DFT results

PBE predicts that BaPbZr$_{2}$O$_{6}$ in Pmm2 (ε_[001] = +0.8%, uniaxial) has a strain energy per atom of 0.392 meV/atom and a σ$_{uniaxial}$ (tensile > 0) of 0.986 GPa. PET-OMat-S (machine-learned potential) gives Nd$_{2}$V$_{2}$O$_{7}$ in Fd-3m ((001) plane strained biaxially by -1.5%) a strain energy per atom of 5.513 meV/atom and a direction-averaged in-plane stress σ$_{ip}$ (positive for tension) of -4.763 GPa. PBE gives ordered Sn$_{0.1}$Si$_{0.4}$Ge$_{0.5}$ in R3m ((11-20) plane strained biaxially by -2%) a strain energy per atom of 8.981 meV/atom and a direction-averaged in-plane stress σ$_{ip}$ (positive for tension) of -2.982 GPa. MACE-MPA-0 (machine-learned potential) gives SnSSe in Cc (ε_[010] = -0.8%, uniaxial) a strain energy per atom of 0.064 meV/atom and a σ$_{uniaxial}$ (tensile > 0) of -0.084 GPa. PBE gives TaNb3N4 in P-6m2 (+0.75% biaxial strain in the (0001) plane) a strain energy per atom of 2.747 meV/atom and a direction-averaged in-plane stress σ$_{ip}$ (positive for tension) of 5.332 GPa. PET-OMAD-S (machine-learned potential) predicts that PbGe in P6$_{3}$mc ((11-20) plane strained biaxially by -0.75%) has a strain energy per atom of 0.774 meV/atom and a direction-averaged in-plane stress σ$_{ip}$ (positive for tension) of -0.504 GPa. rigid-ion Morse (force field) predicts that ordered BaZr$_{0.5}$Ti$_{0.5}$O$_{3}$ in P4/mmm (ε_[001] = +0.8%, uniaxial) has a strain energy per atom of 0.671 meV/atom and a σ$_{uniaxial}$ (tensile > 0) of 1.917 GPa. PET-OMat-S (machine-learned potential) predicts that CrW$_{2}$CN$_{2}$ in Amm2 (ε_[100] = +1%, uniaxial) has a strain energy per atom of 2.233 meV/atom and a σ$_{uniaxial}$ (tensile > 0) of 7.306 GPa. LDA predicts that MoSeTe in P-6m2 ((0001) plane strained biaxially by -2%) has a strain energy per atom of 11.90 meV/atom and a direction-averaged in-plane stress σ$_{ip}$ (positive for tension) of -4.382 GPa. PBE+D3(BJ) predicts that Sn$_{3}$MgO$_{4}$ in Amm2 ((001) plane strained biaxially by +0.8%) has a strain energy per atom of 0.918 meV/atom and a direction-averaged in-plane stress σ$_{ip}$ (positive for tension) of 1.203 GPa. MEAM (force field) predicts that zinc-blende aluminum nitride ((110) plane strained biaxially by +1.6%) has a strain energy per atom of 5.789 meV/atom and a direction-averaged in-plane stress σ$_{ip}$ (positive for tension) of 5.612 GPa. PBE predicts that FeTeSe in Pmn2$_{1}$ ((001) plane strained biaxially by -1%) has a strain energy per atom of 3.277 meV/atom and a direction-averaged in-plane stress σ$_{ip}$ (positive for tension) of -2.699 GPa. PBE+D3(BJ) predicts that Mo3ReS6Se2 in P3m1 (+4.5% biaxial strain in the (0001) plane, other dimensions held) has a strain energy per atom of 42.65 meV/atom and a direction-averaged in-plane stress σ$_{ip}$ (positive for tension) of 7.730 GPa. PET-OMat-S (machine-learned potential) predicts that Al$_{5}$GaN$_{6}$ in P31m (ε_[0001] = -4.5%, uniaxial) has a strain energy per atom of 21.91 meV/atom and a σ$_{uniaxial}$ (tensile > 0) of -13.42 GPa. PBEsol predicts that ordered Ga$_{0.75}$Al$_{0.25}$N in Cm (ε_[001] = +1.2%, uniaxial) has a strain energy per atom of 1.426 meV/atom and a σ$_{uniaxial}$ (tensile > 0) of 3.534 GPa. PBEsol predicts that SnSiO4 in P21 (+1% biaxial strain in the (001) plane) has a strain energy per atom of -0.027 meV/atom and a direction-averaged in-plane stress σ$_{ip}$ (positive for tension) of 0.236 GPa. MACE-MPA-0 (machine-learned potential) gives IrMn in P4/mmm (+1.5% uniaxial strain along [110]) a strain energy per atom of 1.596 meV/atom and a σ$_{uniaxial}$ (tensile > 0) of 2.428 GPa. PBE+D3 predicts that indium antimonide (InSb) (uniaxial [110] strain of +2%, laterally clamped) has a strain energy per atom of 3.089 meV/atom and a σ$_{uniaxial}$ (tensile > 0) of 1.366 GPa. MACE-MPA-0 (machine-learned potential) predicts that HfMoN$_{2}$ in P-3m1 ((10-10) plane strained biaxially by -2%) has a strain energy per atom of 13.37 meV/atom and a direction-averaged in-plane stress σ$_{ip}$ (positive for tension) of -9.477 GPa. LDA predicts that MgZn5O6 in P31m (-1% biaxial strain in the (10-10) plane) has a strain energy per atom of 1.167 meV/atom and a direction-averaged in-plane stress σ$_{ip}$ (positive for tension) of -1.629 GPa. BLYP predicts that ordered Hf$_{0.5}$Zr$_{0.5}$O$_{2}$ in P-4m2 ((001) plane strained biaxially by +2.4%) has a strain energy per atom of 20.45 meV/atom and a direction-averaged in-plane stress σ$_{ip}$ (positive for tension) of 11.40 GPa. PBEsol gives zinc-blende GaAs in F-43m (+4.5% shear strain between [110] and [001]) a strain energy per atom of 7.932 meV/atom and a shear component of the stress tensor of 2.463 GPa. PBEsol predicts that a two-dimensional structure of Hf$_{2}$ZrSnSe$_{8}$ (in-plane strain: +1%, biaxial) has a strain energy per atom of 1.856 meV/atom and a mean in-plane 2D stress (positive = tensile) of 0.755 N/m. PET-OMAD-S (machine-learned potential) gives LiAg$_{7}$ in Fm-3m (ε_[110] = +0.8%, uniaxial) a strain energy per atom of 0.293 meV/atom and a σ$_{uniaxial}$ (tensile > 0) of 0.734 GPa.